DFT results

Crystal & Space group & System & Theory & Result \\
\hline
Ca2TiSnO6 & P21/c & - & r2SCANh & ΔE$_f$ -2.98 eV atom⁻¹ \\
Eu3(PO4)2 & P-3m1 & - & r2SCAN+rVV10 & calculated energy band gap 0.81 eV \\
PdGeS & P2$_1$3, cubic & - & r2SCAN+rVV10 & ρ$_{calc}$ 6.84 g/cc; formation energy with respect to competing phases 23 meV/atom; cohesive energy per atom 4.35 eV atom⁻¹ \\
Mg$_2$(SO$_4$)(TeO$_3$) & P1, triclinic & - & DFT (r2SCAN) & magnetic moment per atom 0.00 μB per atom \\
TiMn2Rh4Ge & P4/nmm & - & DFT (r2SCAN) & mean atomic volume 14.0 Å³/atom \\
NiF$_3$ & R-3, rhombohedral & transition: Curie & r2SCAN linear response, Monte Carlo & Curie temperature from linear response 107 K \\
Mg(BF$_4$)I & C2/c, monoclinic & - & DFT (r2SCAN) & formation energy with respect to competing phases 57 meV/atom \\
NaRuSb & P4/nmm, tetragonal & NSP calculation & DFT (r2SCAN) & ΔE$_f$ -0.32 eV atom⁻¹ \\
K$_2$Cu$_2$GeS$_4$ & P2/c, monoclinic & - & hybrid DFT (HSE06) & calculated min. direct gap 2.73 eV; ρ$_{calc}$ 3.40 g/cc; formation energy with respect to competing phases 3 meV/atom \\
Na$_6$GeAs & P-6m2, hexagonal & - & DFT-PBE & mean atomic volume 26.7 Å³/atom \\
NiTa$_2$Se$_4$ & P3m1, trigonal & - & r2SCAN+rVV10 & mean atomic volume 19.7 Å³/atom \\
Ca$_7$Al & Fm-3m, cubic & - & DFT-PBE & magnetic moment per atom 0.00 μB per atom \\
Cs2RbLiSn4 & Cmcm & - & DFT (r2SCAN) & mean atomic volume 45.5 Å³/atom \\
Tl$_2$HgSiSe$_4$ & I-42m, tetragonal & - & HSEsol & magnetic moment per atom 0.00 μB per atom \\
Mg$_5$Tl & Cm, monoclinic & NSP calculation & DFT (r2SCAN) & ΔE$_f$ 0.00 eV atom⁻¹ \\
PaO$_2$F & Cmcm, orthorhombic & - & r2SCAN+rVV10 & magnetic moment per atom 0.00 μB per atom \\